Simulation summary

1. NbSi2 [P6_222, hexagonal], W dopant on a Nb site: r²SCAN + defect scattering theory (remark: not checked against measurements) Δρ_0,avg/c in the dilute limit 9.88 μΩ cm per at.%, dρ_0,a/dc (c → 0) 11.6 μΩ cm per at.%, c-axis residual resistivity per atomic percent in the dilute limit 6.35 μΩ cm per at.%
2. CH3OH* → CH3* + OH* on Al/Co-terminated CoAl(110): harmonic transition-state theory on r²SCAN+rVV10//rev-vdW-DF2 (remark: the same calculation in rev-vdW-DF2 missed its lab check on barriers; the energy of spin polarization is rev-vdW-DF2's; the program warned about an electronic state; the slab's lower magnetic state isn't used) log10 of the forward rate constant in s⁻¹ at 200 °C 1.1, log10 of the forward rate constant in s⁻¹ at 300 °C 3.2, log10 of the forward rate constant in s⁻¹ at 400 °C 4.7, log10 of the site-normalized backward rate constant in s⁻¹ at unit coverages, 300 °C -11.3, log10 of the reaction probability per gas-surface collision at 300 °C -7.3
3. CH3C(CH2)CC(CH2)CH3(a) → CH3C(CH)CC(CH2)CH3(a) + H(a) on the Ru(10-11) facet: optB88-vdW//rev-vdW-DF2 (remark: the same calculation in rev-vdW-DF2 missed its lab check) activation energy from the adsorbed reactant 0.27 eV
4. Mn on Hf's site in free-standing monolayer 1T-HfSe2: dielectric-dependent range-separated hybrid r²SCAN (remark: such values missed their lab check) acceptor level (0/-) above E_v 0.87 eV, acceptor level (0/-) below E_c 1.18 eV, (0/-1) charge transition level relative to the vacuum level -5.62 eV, double acceptor level (-/2-) above E_v 1.42 eV, double acceptor level (-/2-) below E_c 0.64 eV, (-1/-2) charge transition level relative to the vacuum level -5.08 eV
5. wurtzite BeO, H interstitial defect, charge +1, C3v symmetry, local vibrational mode: the only one, mainly a stretch of O-H: HSE06 at r²SCAN's lattice harmonic vibrational wavenumber 3935 1/cm
6. a-InGaZnO (In:Ga:Zn = 2:1:3), O vacancy holding one H (charge 0; as H on metal; the missing O was bonded to 3 In and 1 Zn; nearest metals In at 2.0 Å, In at 2.1 Å, Zn at 2.4 Å, Zn at 3.2 Å and Zn at 3.2 Å): HSE06 hybrid DFT (remark: not checked against measurements; a learned potential made the glass; it may ionize in a larger cell) ΔE vs. the mean of the q+1 and q−1 charge states (state q never stable if ΔE > 0) 0.54 eV
7. interstitial H near the SiO2/Si(111) interface, 2.0 Å into the amorphous SiO2 from interface 2, bonded to 1 O at charge +1, bonded to 1 H at charge -1, Fermi level at the VBM of Si, against H2 molecules: HSE06 hybrid DFT (remark: one site in one model; the defect moves or rebonds away from this site; not checked against measurements) formation energy of the 0 charge state 1.31 eV, formation energy of the -1 charge state 2.32 eV
8. Al(N(CH3)2)2Cl adsorbate on the (111) face of Al3Sc terminated by aluminum and scandium: rev-vdW-DF2 minimum Al-Al bond length between adsorbate and surface 2.72 Å, shortest Al–Sc bond length between adsorbate and surface 2.95 Å, shortest N–Sc bond length between adsorbate and surface 2.37 Å, shortest N–Al bond length between adsorbate and surface 2.09 Å, max. Al-N bond length (adsorbate) 1.94 Å, adsorbate C–N bond length 1.48 Å
9. clean Pt(111), Mo(C6H6)2 adsorbed, 1.07 nm² surface unit cell: transition-state theory on rev-vdW-DF2//r²SCAN+rVV10 (remark: this method missed its lab check on desorption; crowded by its periodic images; its electronic state is in doubt; the adsorbed molecule has a nearly broken bond) activation energy for molecular desorption from the Arrhenius equation at 250 °C 2.93 eV, log10[k_des,mol (s⁻¹)] at 150 °C -15.5, log10[k_des,mol (s⁻¹)] at 250 °C -8.8, log10[k_des,mol (s⁻¹)] at 350 °C -4.3, log10[k_des,mol (s⁻¹)] at 450 °C -1.1
10. alpha-Al2O3, C interstitial defect, total magnetization (μB): 1 for q = -1, 0 for q = -2: HSE06 + one-dimensional multiphonon theory (remark: depends on where the coupling is taken; such values missed their lab check badly, and real capture can be far faster) σ_n (direct multiphonon, 300 K, q = -1) 3.7e-18 cm², σ_n (direct multiphonon, 150 K, q = -1) 7.3e-19 cm², σ_n (direct multiphonon, 450 K, q = -1) 8.3e-18 cm², C_n (300 K, direct multiphonon capture, defect charge q = -1 before capture) 6.9e-11 cm³/s, local Arrhenius activation energy of the electron-capture cross-section σ_n at about 300 K, trap charge -1 before capture 0.06 eV
11. β-Si3N4(0001) with 6.0 surface NH2 and 6.0 surface NH species per square nanometre, reaction N-H* + N-SiH2Cl* → (N)2SiH2* + HCl (later ligand exchange; following N-H* + SiH2Cl2 → N-SiH2Cl* + HCl; the grafted Si is bonded to one NH of the surface), surface cell area 1.50 nm²: transition-state theory on ωB97M-V//r²SCAN+rVV10 with a CCSD(T) cluster correction (remark: r2SCAN+rVV10 missed its lab check on barriers; may be largely strain; the products lie above the transition state) decadic logarithm of the kinetic constant for passing over the barrier, k in s⁻¹, at 100 °C -13.0, decadic logarithm of the kinetic constant for passing over the barrier, k in s⁻¹, at 200 °C -7.7, decadic logarithm of the kinetic constant for passing over the barrier, k in s⁻¹, at 300 °C -4.3, decadic logarithm of the kinetic constant for passing over the barrier, k in s⁻¹, at 400 °C -1.9
12. substrate-free HfO2 film 2 cation layers thick, cut parallel to the (001) plane of the tetragonal P42/nmc crystal, hkl for a 3.6 × 3.6 × 5.2 Å cell, adsorbate-free, in-plane cell optimized, symmetry enforced, areas quoted as cleaved: r²SCAN+rVV10 (remark: not checked against measurements; keeps its phase only while its symmetry is held) surface energy (mean of both faces) 1.02 J/m², excess energy over the monoclinic bulk crystal (space group P21/c) 933.5 meV per cation, absolute electrostatic potential energy difference between the vacuum regions on either side of the slab 0.00 eV
13. 4H-SiC [P63mc], interstitial B, 4H polytype, charge 0, spin 1/2, about Cs symmetry: PBEsol on HSE06 geometries (remark: this charge is never the stable one) net spin magnetization summed over all B sites 0.08 electrons, net spin magnetization summed over all C sites 0.58 electrons, net spin magnetization summed over all Si sites 0.34 electrons
14. SiH4 on the bare (0001) facet of hexagonal La2O3, non-dissociative adsorption, θ = 0.83 nm⁻²: ωB97M-V//r²SCAN+rVV10 (remark: not checked against measurements) E_ad (negative values indicate attraction to the surface) -0.56 eV
15. isolated neutral C–Os diatomic system, lowest potential curve found, separated-atom asymptote set to zero: scalar-relativistic LDA (remark: not checked against measurements; lacks spin-orbit coupling, which matters here) interatomic potential at 1.4 Å -5.865 eV, interatomic potential at 1.5 Å -7.746 eV
16. ordered Si0.5Ge0.5 [F-43m, cubic], PKA on the Ge sublattice, E_PKA = 22.6 eV, one run, T = 0 K, 144 atoms, CN = 4 (Si), initial velocity along [-0.2 -1 -0.57], 29° off the PKA→bonded neighbor vector, impact parameter b = 1.2 Å to Si 2.1 Å ahead: r²SCAN molecular dynamics distance between the recoiling atom and its original site 665.39 fs into the recoil 0.51 Å, distance between the recoiling atom and its original site 999.11 fs into the recoil 0.09 Å